CoFeB (space group Ima2) was studied in DFT (PBEsol), where its volume per atom equals 8.5 Å³ per atom.
Within DFT (r2SCAN), CsSnClIBr (space group P4/mmm) (+1.2% uniaxial strain along [100]) is found to have a volume per atom of 41.5 Å³ per atom.
Within DFT (PBEsol), TaNbC2 (space group P4/mmm) is found to have a volume per atom of 11.0 Å³ per atom.
Pb2ZrSnO6 (space group P4/mmm) was studied in PET-MAD-S 1.6 (machine-learned potential), where its volume per atom equals 14.0 Å³ per atom.
KScHf2O6 (space group Amm2) was studied in DFT (r2SCAN), where its volume per atom equals 13.6 Å³ per atom.
Zn3S2Se (space group C222) (-1.2% [010] uniaxial strain) was studied in DFT (PBE), where its volume per atom equals 19.1 Å³ per atom.
Within r2SCAN+rVV10, TiIr2PtSi4 (space group Pm) is found to have a volume per atom of 15.1 Å³ per atom.
MgScGe2 (space group Amm2) was studied in DFT (PBEsol), where its volume per atom equals 18.9 Å³ per atom.